Computed values

We ran rev-vdW-DF2//r²SCAN+rVV10 on the reaction Cl* + H* → HCl(g) (recombinative desorption) at neighbouring atoms of two dimers in one row (Si-Cl and Si-H) on Si<sub>0.75</sub>Ge<sub>0.25</sub>(001)-(2×1) at the Si in-plane lattice parameter (ε = −1.0%), otherwise clean (cell cross-section 2.36 nm² parallel to the surface) (remark: r2SCAN+rVV10 missed its lab check on barriers; one random arrangement of the alloy; the saddle may be that of another motion) and found that its activation barrier is 2.11 eV, its reverse barrier (from the adsorbed products) is 0.09 eV and its overall barrier (largest rise from any state to a later one, desorption included) is 2.40 eV. We ran r²SCAN+SOC on Ru<sub>2</sub>Si (#62) (relaxed using the r2SCAN functional, b the shortest axis and c the longest) and found that its ballistic conductance per area (across the (001) plane) is 0.486 ×10¹⁵ S/m², its ballistic conductance per area (across the (100) plane) is 0.469 ×10¹⁵ S/m², its ballistic conductance per area (across the (010) plane) is 0.732 ×10¹⁵ S/m², its ballistic conductance per area (across the (110) plane) is 0.638 ×10¹⁵ S/m², its ballistic conductance per area (across the (101) plane) is 0.503 ×10¹⁵ S/m² and its ballistic conductance per area (across the (011) plane) is 0.670 ×10¹⁵ S/m². When the solute Ru on the (111) surface of Cu (Fm-3m) (unreconstructed, with the A step (close-packed, with a square microfacet), on the vicinal (557) surface with terraces 12.4 Å wide, one Ru per 7.6 Å of step, with Ru in place of a top-layer Cu atom in the terrace's middle) is calculated with RPBE on rescaled PBEsol geometries, the magnetic moment of Ru is 0.0 μB. We ran DFT (PBEsol) on the band of the symmetric C-H stretch of CH3 bonded to N (3 modes per cell) at the reacting site before the step O-H* + O-Hf(NEtMe)3* → (O)2Hf(NEtMe)2* + HNEtMe (earlier: Hf(NEtMe)4 binds at O-H and loses NEtMe as HNEtMe) on a-SiO<sub>2</sub> terminated by OH at an areal density of 4.1 nm⁻² (cell covering 1.5 square nanometres) (remark: not checked against measurements; one small patch, and a learned potential made the glass; rough, from few k-points) and found that its infrared intensity (per cell, summed over both in-plane directions) is 210 km/mol. We ran DFT (PBEsol) on O at the coincidence interface of Rh(111) with bcc Ta(110) (one solute atom per 0.75 nm², matched at 6:5 surface cells, rotated by 19.5°, Ta strained by -0.4% and -2.4%) (remark: the same calculation in r2SCAN missed its lab check; an idealized interface, with no sites tried inside the Ta; the conductor would break within itself first) and found that its Rice-Wang change in the work of separation per solute atom (negative if embrittling) (solute on the Rh fracture surface) is 1.16 eV. When the etch step *ReF4 + *F → ReF5(g) (the Re is an adatom, and takes F from the terrace) on Re(0001) with a terrace F coverage of 1.0 nm⁻² (simulation cell with a 1.05 nm² cross-section parallel to the surface) is calculated with rev-vdW-DF2//r²SCAN+rVV10 (remark: not checked against measurements; the open-shell product is less sure), the reaction energy (to the separated products) is 3.72 eV, the desorption energy of the gaseous product is 3.16 eV and the desorption energy of the gaseous product (from its lowest adsorbed form found) is 3.48 eV. We ran rev-vdW-DF2 on the bond scission step MoO<sub>2</sub>NCl* → MoO<sub>2</sub>Cl* + N* on the Mo/N-terminated (001) facet of β-Mo<sub>2</sub>N and found that its Mo-N distance in the transition state (breaking bond) is 3.22 Å, its magnitude of the transition state's imaginary frequency (rigid slab) is 162 cm-1, its net Bader charge on the adsorbate in the transition state is -1.96 e and its zero-point correction to the forward barrier is -0.02 eV. When the AlCl2 + rearranged NiPr2⁺ + 2e⁻ channel in the electron ionization of gas-phase AlCl2(NiPr2) is calculated with B2GP-PLYP-D3(BJ)//ωB97X-D3(BJ) (remark: not checked against measurements), the thermochemical threshold energy at 0 K is 9.02 eV. We ran r²SCAN on r²SCAN+rVV10 geometries on intact adsorbed MoOCl4 on clean Ir(111) (surface coverage 0.98 nm⁻²) (remark: partly dissociated, with a bond stretched by over 18%; at best metastable, as a reacted form is lower) and found that its work function with the adsorbate is 5.83 eV. When the reaction Ga(hfac)* + 2 F* → Ga vacancy + GaF2(hfac)(g) at a top Ga atom (originally bonded to 3 F and 2 O) on surface-fluorinated β-Ga<sub>2</sub>O<sub>3</sub>(010), 11.6 F nm⁻² (simulation cell with a 1.37 nm² cross-section parallel to the surface) is calculated with r²SCAN+rVV10 (remark: not checked against measurements; a state may be metastable; the surface is metastable, as it has a lower form), the desorption energy of the etch product is 4.85 eV. We ran r2SCAN meta-GGA on a Zn atom (neighbours O at 1.91, 1.94, 1.97 and 1.99 Å; nearest metal Ga at 2.85 Å) in amorphous indium gallium zinc oxide with an atomic ratio of In:Ga:Zn = 1:2:1 (pristine structure from quench run 4) (remark: not checked against measurements; a learned potential made the glass) and found that its initial-state Zn 1s binding-energy shift (relative to its element's mean in the defect-free film) is -0.24 eV. We ran PBE0-D3(BJ) on the gas-phase reaction SnMe3(NEt2) → SnMe2(NEt2) + Me and found that its Sn-C distance to the leaving ligand in the reactant is 2.151 Å, its total Wiberg-Mayer bond order to the leaving ligand is 0.85, its relaxed force constant of the bond that breaks is 206 N/m, its Bader charge on the leaving ligand in the reactant is -0.39 e and its electronic dissociation energy to unrelaxed fragments is 320 kJ/mol. We ran HSE06 hybrid DFT on H_i near the a-HfO<sub>2</sub>/a-InGaZnO<sub>4</sub> interface (1.9 Å into the amorphous InGaZnO4 from interface 1, bonded to 1 O at charge +1, bonded to 1 O at charge -1, Fermi level at the VBM of amorphous InGaZnO4, against H2 molecules) (remark: one site in one model; its depth differs with its charge; not checked against measurements) and found that its formation energy (charge +1) is -3.27 eV. We ran HSE06 on r²SCAN geometries on a Zn atom (bonded to 5 O; 3.93 Å from the defect) at an O vacancy (charge 0; the missing O was bonded to 2 In and 2 Zn; nearest metals Zn at 1.7 Å, In at 1.8 Å, In at 2.5 Å, Zn at 2.6 Å and Zn at 3.5 Å) in amorphous indium gallium zinc oxide with an atomic ratio of In:Ga:Zn = 1:1:2 (remark: such values missed their lab check; a learned potential made the glass) and found that its quadrupole coupling C_Q of ⁶⁷Zn is -21.2 MHz. When a 5-layer stack of BN in Ab Ca Bc Cb Bc stacking (registry given bottom first, anions in caps) is calculated with rev-vdW-DF2 (remark: not checked against measurements), the lattice constant (fixed at the lone layer's) is 2.509 Å, the interlayer binding energy (per interface) is 21.25 meV/Å², the electrostatic potential step (vacuum above minus below) is -280.0 mV and the out-of-plane 2D polarization (positive upward) is -2.479 pC/m. We ran r²SCAN+rVV10//rev-vdW-DF2 on CH<sub>4</sub>* on Si-terminated C54-TiSi<sub>2</sub>(111) (remark: the same calculation in rev-vdW-DF2 missed its lab check) and found that its adsorption energy (negative if bound) is -0.13 eV.